Calculated properties

Q: What does PBEsol give for trigonal Hg4SSe3 (P3m1)?
A: The enthalpy of formation is -0.18 eV per atom.

Q: What does vdW-DF2 give for A-site-ordered perovskite SrCu3Sn4O12?
A: The enthalpy of formation is -1.64 eV per atom.

Task: estimate the PET-MAD-S 1.6 (machine-learned potential) result for orthorhombic HfRh6Au2 (Immm).
Answer: enthalpy of formation -0.25 eV per atom

Task: estimate the HSE06 result for orthorhombic Ti5NbIr6 (Immm) (remark: doubtful: it includes the strain energy of another functional's geometry).
Answer: enthalpy of formation -1.02 eV per atom